Simulation summary

RhS4Ta, 2D form; DFT-PBE; ionization energy 5.96 eV